First-principles data

[PBEsol molecular dynamics] bare Mo(110), one impact of a neutral 15 eV Ar atom, incident along the normal, aimed at a point 0.1 Å from the highest Mo atom, on a line that passes 0.10 Å from Mo at the top and 1.47 Å from Mo 2.1 Å below the top, slab at 0 K (remark: not checked against measurements; one trajectory, not a mean): kinetic energy of the reflected argon atom = 4.26 eV, retained energy fraction of reflected Ar = 28.4 %
[LAK + Boltzmann transport with a constant mean free path] ZrIr3B4 (No. 176), r2SCAN structure (remark: the same calculation in r2SCAN missed its lab check; so anisotropic that a polycrystal's value can lie far from the mean): initial slope dρ_H/dB of the ordinary Hall resistivity for B ∥ a at 295 K (negative if electron-like) = -4.63 ×10⁻¹⁰ m³/C, R_H (ordinary, B → 0, B ∥ c, T = 295 K, negative if electron-like) = 2.69 ×10⁻¹⁰ m³/C, ordinary Hall coefficient R_0 in the weak-field limit at 295 K, averaged over directions (negative for electron-like carriers) = -2.19 ×10⁻¹⁰ m³/C
[RPBE-D3//r2SCAN+rVV10] tricarbonyl(1,3-cyclohexadiene)ruthenium adsorbed on α-cristobalite SiO2(101) with 4.9 single silanols per nm², coverage 0.61 per nm², intact (remark: the same calculation in r2SCAN+rVV10 missed its lab check): E_slab+ads − E_slab − E_ads,free = -0.58 eV
[rev-vdW-DF2] bare (0001)-oriented cobalt surface, ordered monolayer of the alcohol C8H18O (R-OH → RO* + ½ H2, R = octyl), 5.44 molecules per nm², 2 per cell (remark: not checked against measurements): ΔE_rxn per molecule (vs uncoated surface + gas, negative if favourable) = -1.22 eV, grafting energy per unit area from the vapour onto the ungrafted surface (negative = favourable) = -6.6 eV/nm², work function of the surface without the monolayer = 5.23 eV
[PBEsol + Boltzmann transport] CsCl-structured OsAl(110) with 1 N adatom/cell, 102 Å² surface cell (remark: the same calculation in r2SCAN missed its lab check on pure metals; the bare face reconstructs in this cell): complement of the specularity parameter, 1 - p (0 for specular scattering) = 0.709, (ρ_film − ρ_0)·t/2 for a thick film with two identical surfaces, averaged over current directions = 7.70 μΩ cm nm, one surface's contribution to (ρ − ρ_0)d in a thick film with current along [001] = 3.77 μΩ cm nm, one surface's contribution to (ρ − ρ_0)d in a thick film with current along [1-10] = 11.66 μΩ cm nm, diffuse scattering cross-section per defect, σ_diff = 13.4 Å², increase in ρt over the clean surface, normalized to 1 defect per nm² = 1.45 μΩ cm nm
[CCSD(T)//ωB97X-D3(BJ)] dissociative electron attachment to gas-phase SiOF2 yielding SiOF⁻ + F (remark: not checked against measurements): thermodynamic threshold energy at 0 K = 3.27 eV
[transition-state theory on HSE06-D3(BJ)//r2SCAN+rVV10] amorphous Al2O3 with 7.2 OH per nm², reaction O-H* + GaMe3 → O-GaMe2* + CH4 (GaMe3 = trimethylgallium) at a full inhibitor layer of (dimethylamino)trimethylsilane (bound by SiMe3(NMe2) + H* → SiC3H9* + C2H7N; 2.7 per nm²), less one molecule per cell,, 1.11 nm² cell, gas at 10 Pa (remark: not checked against measurements; one patch of a glass that a learned potential made; the slab has a lower form; with estimated vibrations): activation energy for reaction out of the adsorbed state from the Arrhenius equation at 250 °C = 0.49 eV, log10(k/s⁻¹) from the adsorbed state at 250 °C = 8.5, decadic logarithm of the reverse reaction rate constant, k in s⁻¹, at 250 °C = -7.0, E_A (Arrhenius) for volatile product desorption at 250 °C = 0.18 eV, log10 k in s⁻¹ for the product desorption step at 250 °C = 10.8, base-10 logarithm of the reactive sticking coefficient, 250 °C = 0.0
[LDA] AbC/AcB structure of antiparallel (AP) bilayer PtSe2, at -4% biaxial strain, sites lettered from the bottom, anions in capitals (remark: not checked against measurements): interlayer distance between facing atomic planes = 2.795 Å, electrostatic potential jump from the vacuum below to the vacuum above = 101.6 mV, rigid-layer shear mode frequency = 19.1 1/cm, interlayer breathing mode frequency in the rigid-layer approximation = 26.5 1/cm, average electrostatic potential at the top-layer atoms relative to the bottom-layer atoms = 86.3 mV
[HSE06 on r2SCAN geometries] amorphous gallium-zinc oxide (5:1 Ga:Zn), Ga atom (neighbours O at 1.90, 1.91, 1.93, 1.95 and 1.96 Å; nearest metal Ga at 2.89 Å; 4.76 Å from the defect) at an O vacancy holding one H (charge 0; as H on metal; the missing O was bonded to 2 Ga and 1 Zn; nearest metals Ga at 1.9 Å, Ga at 2.0 Å, Zn at 2.3 Å, Ga at 3.2 Å and Ga at 3.3 Å) (remark: not checked against measurements; a learned potential made the glass; it may ionize in a larger cell; this method's Ga and In couplings were 30 to 70% too small in two measured radicals; the isotropic part lacks core polarization; this form is never the stable one in HSE06): ⁶⁹Ga isotropic HFC constant = 44.5 MHz, smallest-magnitude principal component of the ⁶⁹Ga HFC tensor = 43.6 MHz, ⁶⁹Ga HFC tensor principal value of intermediate magnitude = 43.9 MHz, gallium-69 principal hyperfine parameter A of largest magnitude = 46.0 MHz
[LAK] nitrogen vacancy in a stack of a-ZrO2 between two TiN(001) electrodes, in the electrode's outer plane at interface 1, at a site bonded to 5 Ti, 8.6×10¹³ per cm² (remark: one site in one model; not checked against measurements): formation energy with the electron reservoir at the electrode Fermi level and N2 molecules as the atomic reservoir = 2.95 eV
[r2SCAN on HSE06 geometries] monoclinic hafnium(IV) oxide (No. 14), defect pair of an O vacancy defect and a Sn-on-Hf substitution, charge +1, spin 1/2, on the O site with 3 Hf at a mean 2.08 Å, about C1 symmetry, nucleus: O with 3 Hf at 2.06 to 2.09 Å, 3.54 Å from the atom with the most spin (remark: this charge is never the stable one): atomic spin population (Voronoi partitioning) = 0.030 electrons
[r2SCAN-D4//ωB97X-D3(BJ)] dissociative ionization of gas-phase C2F5COF by electron impact to give CF3CFCFO⁺ + F + 2e⁻, parent molecule: pentafluoropropionyl fluoride: thermodynamic threshold energy at 0 K = 14.62 eV
[r2SCAN+rVV10] polar Pca2₁ phase of ZrO2 with 3.12 cat.% Sr and compensating vacancies on 1.56% of O sites, (001) film at -2% biaxial strain, one quasi-random Zr31SrO63 cell, uniform polarization reversal with the polar and spacer layers swapping roles: transition-state volume per cation = 33.30 Å³, theoretical electronic band gap (at the transition state) = 4.14 eV
[scalar-relativistic r2SCAN] two-atom system of uncharged Na and Mn in free space, lowest electronic state found, classical scattering by the repulsive part of the potential, Na striking Mn at rest, by laboratory energy (remark: not checked against measurements): S_n at 142 eV = 165 eV Å², S_n at 426 eV = 268 eV Å², S_n at 1418 eV = 412 eV Å², S_n at 4255 eV = 564 eV Å²
[ωB97M-V//ωB97X-D3(BJ)] formation of the NiPr2⁻ fragment ion from gas-phase AlH(NiPr2)⁻ by neutral loss of AlH (remark: not checked against measurements): dissociation energy at 0 K = 2.71 eV
[r2SCAN+rVV10] SiMe3F adsorbed on bare Cu(111), coverage 1.14 per nm², intact (remark: this method missed its lab check): E_slab+ads − E_slab − E_ads,free = -0.48 eV